Computed values

At the RPBE level, Fe substituting for Zn in MgZnO2 (space group P3m1) (1 in 9) (remark: doubtful: the moment doesn't fit the electron count, so bands are partly filled on this k-mesh) shows a total magnetization of the cell of 4.131 μB and a largest local spin magnetic moment μ_spin of 3.655 μB.
At the PBEsol level, Li1 O1 S1 V1 (11-20) (space group R3m, no. 160) (d_slab = 7.4 Å) (remark: doubtful: the cells may differ in a second way, such as a distortion that only some of them made, so their differences needn't come from the stated change) shows a CBM depth below vacuum of 3.81 eV.
At the PBEsol level, a neutral S vacancy (next to 1 Cd and 3 Zn) in CdZnS2 (space group R3m) (28-atom cell) shows a mean radial displacement of the defect's first coordination shell (positive outward) of -0.123 angstrom and a maximum change in position of a host atom of 1.058 angstrom.
At the PBEsol level, a neutral Pt monovacancy (V_{Pt}) in Ni1 Pt1 Si2 Ti2 (space group Pmn21, no. 31) (relative to the pure elements, supercell of 24 atoms) shows an energy of formation of 3.00 eV.
At the PBEsol level, Sc incorporated on the Ti sublattice (Sc_{Ti}) in tetragonal lead(II) titanate (25% Sc doping) shows a calculated widest gap in the density of states around E_F of 2.018 eV and a calculated HOMO-LUMO energy gap ΔE_HL of 0.000 eV.
According to PBEsol, Hf1 O4 V1 (0 0 1) (space group P21/c, no. 14) (d_slab = 5.1 Å) has a largest local spin magnetic moment μ_spin of 0.640 μB.
According to PET-OMAD-S (machine-learned potential), the (11-20) surface of WC-type MoN (space group P-6m2) (5.7 Å film) has a γ_surf of 2.02 J m-2.
At the PBE level, Ga1 Li2 P1 Te1 (space group P4/mmm, no. 123) shows a density of states N(E) averaged over approximately E_F ± 0.4 eV of 0.241 states/eV per atom.
According to PBE, Ge1 O4 Sn1 (1 1 0) (space group I41md, no. 109) (d_slab = 4.7 Å) has a γ_surf of 0.82 J m-2.
According to PBEsol, Mn substituting for Ni (site 4 of 4) in RuNiSi (space group Pm) (1 in 8) has a unit-cell edge length a of 5.011 angstrom, a lattice parameter b of 3.858 angstrom, a length of lattice vector c of 7.384 angstrom, an average distance from the dopant site to its 13 nearest neighbors of 2.612 angstrom and a relative variation of the volume per atom of 0.645 %.
At the rev-vdW-DF2 level, a two-dimensional crystal of C3 Ge2 Pb1 (space group P3m1, no. 156) (1 layer thick) (remark: doubtful) shows an E_vac − E_F of 4.27 eV.
At the PBE level, KLaTi2O6 (space group I-42m) shows a unit-cell edge length a of 5.534 angstrom, a length of lattice vector c of 7.939 angstrom, a density ρ of 5.050 g/cm³, an average distance from each atom to its closest neighbor of 2.104 angstrom and a shortest nearest-neighbor distance of 1.980 angstrom.
According to PBE, Ag1 Au1 Ti6 (space group Fm-3m, no. 225) has a unit-cell edge length a of 8.169 angstrom.
At the PET-OMat-S (machine-learned potential) level, Cd1 Pb1 Te2 (space group R-3m, no. 166) shows a lowest zone-center optical phonon frequency (negative if imaginary) of 30.54 cm⁻¹.
At the HSE03 level, Al5 As3 P2 (11-20) (space group R3m, no. 160) (d_slab = 8.0 Å) shows a calculated energy band gap of 1.75 eV.
Measurements on SrCd (Pm-3m) find a = 4.003 Å (cubic). According to r2SCAN, SrCd (space group Pm-3m) has a unit-cell edge length a of 4.040 angstrom.